At the RPBE//r²SCAN+rVV10 level, the etch step (*N)Si(OH)3 + H2O(g) → *NH + Si(OH)4(g) (H2O breaking the last Si-N back bond, with a neighbouring group of the surface as the proton's relay; once the site has reacted with 2 H2O) on amorphous Si3N4 substrate covered with NH2 at 4.3 per nm² and NH at 4.3 per nm² (initial d(Si-O) = 1.63, 1.64, 1.64 Å and d(Si-N) = 1.71 Å at the reacting Si, 1.71 Å bond broken, cell area 1.16 nm²) (remark: not checked against measurements; its edge-sharing tetrahedra may be unusually reactive; one patch of a glass that a learned potential made; one site of one small amorphous model; the surface is metastable, as it has a lower form) shows an energy of reaction for infinitely separated reactants and products of 0.17 eV and a ΔE (separated reactants → adsorbed products) of -0.22 eV.